DFT results

Compound & Symmetry & Theory & Result \\
\hline
TiNiSi-type LaPtSn & Pnma & r2SCAN+rVV10 & magnetic moment 0.00 μB/atom \\
(401) Y$_5$Au$_2$Si$_2$ surface & Cmce & r2SCAN & work function 3.39 eV \\
MgCdZn$_2$S$_4$ & Pc & DD-RSH-CAM with spin-orbit coupling & calculated band gap 4.08 eV \\
(0001) ScSb$_3$Te$_6$ surface & R-3m & r2SCAN+rVV10 & surface energy 0.15 J/m2 \\